Simulation summary

ZrSiC<sub>2</sub> (R3m), neutral C-on-Zr antisite defect, +3.6% biaxial epitaxial strain on (0001) (ordered-phase indexing), 28-atom simulation cell, elemental phases as reference
functional: PET-OMat-S (machine-learned potential)
formation energy: 3.42 eV

NaLiClBr (R3m), neutral vacancy on the Br sublattice, 28-site supercell, all Δμ = 0 relative to the elemental phases
functional: SCAN
remark: doubtful: it includes the strain energy of another functional's geometry
formation energy: 4.59 eV

Al<sub>4</sub>Se<sub>3</sub>S (Cm), neutral Al-on-S antisite defect, 32-site supercell, all Δμ = 0 relative to the elemental phases
functional: DFT-LDA
remark: doubtful: it includes the strain energy of another functional's geometry
formation energy: 4.46 eV

SrAlSi (P-6m2), neutral Al-on-Si antisite defect, 24-site supercell, all Δμ = 0 relative to the elemental phases
functional: DFT (PBE)
remark: doubtful: it includes the strain energy of another functional's geometry
formation energy: 0.54 eV

ScAlN<sub>2</sub> (R-3m), neutral vacancy on the N sublattice (next to 6 Sc), 32-site supercell, all Δμ = 0 relative to the elemental phases
functional: DFT (PBEsol)
remark: doubtful: it includes the strain energy of another functional's geometry
formation energy: 4.40 eV

NaLiTaNbO6 (R3), neutral Li vacancy, 40-atom cell, from the pure elements
functional: DFT (PBEsol)
formation energy: 5.48 eV

half-Heusler ZrCoSb, neutral Sb-on-Co antisite defect, 24-site supercell, all Δμ = 0 relative to the elemental phases
functional: DFT (PBE)
remark: doubtful: it includes the strain energy of another functional's geometry
formation energy: 8.09 eV

Nb<sub>3</sub>Cl<sub>8</sub> (P-3m1), neutral vacancy on the Cl sublattice (site 4 of 4), 44-atom supercell, Cl-rich conditions
functional: DFT-LDA
remark: doubtful: it includes the strain energy of another functional's geometry
formation energy: 4.32 eV

YbTlSSe (R3m), neutral Yb-on-Tl antisite, 28-atom cell, from the pure elements
functional: DFT (r2SCAN)
remark: doubtful: it includes the strain energy of another functional's geometry
formation energy: -4.13 eV

BiSb3Te6, neutral Te vacancy (site 6 of 6) in a sheet, 20-atom cell, from the pure elements
functional: PBE+D3
remark: doubtful: it includes the strain energy of another functional's geometry
formation energy: 1.37 eV

In<sub>3</sub>Ga<sub>2</sub>P<sub>3</sub>As<sub>2</sub> (Cm), neutral As-on-In antisite defect (next to 1 As and 3 P), 30-site supercell, all Δμ = 0 relative to the elemental phases
functional: DFT (PBEsol)
remark: doubtful: it includes the strain energy of another functional's geometry
formation energy: 1.75 eV

ZrTi<sub>4</sub>N<sub>5</sub> (I4/m), neutral interstitial O atom, 30-site supercell, all Δμ = 0 relative to the elemental phases
functional: SevenNet-l3i5 (machine-learned potential)
formation energy: 0.60 eV

InGa2Al3N6 (P3m1), neutral Ga-on-Al antisite (site 1 of 3), 36-atom cell, from the pure elements
functional: PBE+D3(BJ)
remark: doubtful: it includes the strain energy of another functional's geometry
formation energy: 1.73 eV

Sn<sub>2</sub>S<sub>2</sub>SeTe (P3m1), neutral vacancy on the Se sublattice, 24-site supercell, all Δμ = 0 relative to the elemental phases
functional: PBE+D3(BJ)
formation energy: 1.41 eV

MgCdS<sub>2</sub> (P3m1), neutral vacancy on the S sublattice (next to 1 Cd and 3 Mg), 36-site supercell, all Δμ = 0 relative to the elemental phases
functional: PW91
remark: doubtful: it includes the strain energy of another functional's geometry
formation energy: 3.06 eV

paramelaconite (Cu<sub>4</sub>O<sub>3</sub>), neutral native O interstitial, 28-atom supercell, Cu-rich conditions
functional: DFT (r2SCAN)
remark: doubtful: it includes the strain energy of another functional's geometry
formation energy: 1.18 eV

Ti3AlO6 (R3), neutral Ti vacancy (site 1 of 3), 40-atom cell, from the pure elements
functional: DFT (PBEsol)
formation energy: 1.87 eV

ScBiO<sub>2</sub>S (P-6m2), neutral Sc-on-Bi antisite defect, 30-site supercell, all Δμ = 0 relative to the elemental phases
functional: MACE-MPA-0 (machine-learned potential)
formation energy: -5.23 eV

TiAl<sub>3</sub>O<sub>6</sub> (R3), neutral vacancy on the Ti sublattice, 40-site supercell, all Δμ = 0 relative to the elemental phases
functional: SevenNet-0 (machine-learned potential)
formation energy: 1.42 eV

cubic TaC, neutral vacancy on the C sublattice, 32-atom supercell, C-rich conditions
functional: DFT (PBE)
formation energy: 0.64 eV

β-Y<sub>2</sub>Si<sub>2</sub>O<sub>7</sub> (C2/m), neutral vacancy on the Si sublattice, 33-site supercell, all Δμ = 0 relative to the elemental phases
functional: SevenNet-l3i5+D3(BJ) (machine-learned potential)
formation energy: 15.66 eV

Mg<sub>2</sub>SnGeO<sub>6</sub> (R3), neutral vacancy on the Sn sublattice, 40-site supercell, all Δμ = 0 relative to the elemental phases
functional: DFT (PBE)
remark: doubtful
formation energy: 9.61 eV

InGaZnO4 (Imma), neutral Zn-on-In antisite, 28-atom cell, from the pure elements
functional: DFT (r2SCAN)
formation energy: 2.12 eV

PtCo<sub>2</sub>Si<sub>6</sub> (Immm), neutral native Pt interstitial, 36-site supercell, all Δμ = 0 relative to the elemental phases
functional: PET-OMat-S (machine-learned potential)
formation energy: 0.25 eV